Simulation summary

Formula & measured & Functional & Remark & Result \\
\hline
film of CdSiAs$_{2}$ (110) [I$\bar{4}$2d] on CuBr (110) [F$\bar{4}$3m] & - & r²SCAN+rVV10 with dielectric-dependent hybrid r²SCAN band edges & this method missed its lab check & valence-band offset (CdSiAs$_{2}$ minus CuBr) 0.61 eV; conduction-band offset (CdSiAs$_{2}$ minus CuBr) -0.52 eV \\
film of La$_{2}$O$_{2}$Se (0001) [P$\bar{3}$m1] on GeS (001) [Pnma] & - & r²SCAN+rVV10 with HSE06 band edges & - & valence-band offset (La$_{2}$O$_{2}$Se minus GeS) -1.23 eV; conduction-band offset (La$_{2}$O$_{2}$Se minus GeS) 0.34 eV \\
film of K$_{3}$AuO (110) [Pm$\bar{3}$m] on CaF$_{2}$ (110) [Fm$\bar{3}$m] & - & r²SCAN+rVV10 with HSE06 band edges & - & valence-band offset (K$_{3}$AuO minus CaF$_{2}$) 4.18 eV; conduction-band offset (K$_{3}$AuO minus CaF$_{2}$) -3.91 eV \\
film of Si$_{3}$N$_{4}$ (10$\bar{1}$0) [P6$_{3}$/m] on Ge (110) [Fd$\bar{3}$m] & - & r²SCAN+rVV10 with HSE06 band edges & - & valence-band offset (Si$_{3}$N$_{4}$ minus Ge) -2.14 eV; conduction-band offset (Si$_{3}$N$_{4}$ minus Ge) 2.98 eV \\
film of SiO$_{2}$ (101) [P4$_{1}$2$_{1}$2] on Ta$_{2}$O$_{5}$ (100) [C2/c] & the interface of SiO2 with Ta2O5: conduction band offset 3.1 eV (in size, film) & r²SCAN+rVV10 with HSE06 band edges & - & valence-band offset (SiO$_{2}$ minus Ta$_{2}$O$_{5}$) -0.49 eV; conduction-band offset (SiO$_{2}$ minus Ta$_{2}$O$_{5}$) 2.37 eV \\
C2/c MgGeO3(110) on R-3m RbLaSe2(0001) & - & r²SCAN+rVV10 with HSE06 band edges & - & valence-band offset (MgGeO$_{3}$ minus RbLaSe$_{2}$) -4.18 eV; conduction-band offset (MgGeO$_{3}$ minus RbLaSe$_{2}$) -2.47 eV \\
film of HfO$_{2}$ (011) [Pbca] on Ta$_{2}$O$_{5}$ (100) [C2/c] & - & r²SCAN+rVV10 with HSE06 band edges & - & valence-band offset (HfO$_{2}$ minus Ta$_{2}$O$_{5}$) 0.28 eV; conduction-band offset (HfO$_{2}$ minus Ta$_{2}$O$_{5}$) 1.61 eV \\
film of ScAl$_{3}$C$_{3}$ (0001) [P6$_{3}$/mmc] on CsAu (110) [Pm$\bar{3}$m] & - & r²SCAN+rVV10 with HSE06 band edges & - & valence-band offset (ScAl$_{3}$C$_{3}$ minus CsAu) 0.98 eV; conduction-band offset (ScAl$_{3}$C$_{3}$ minus CsAu) 0.64 eV \\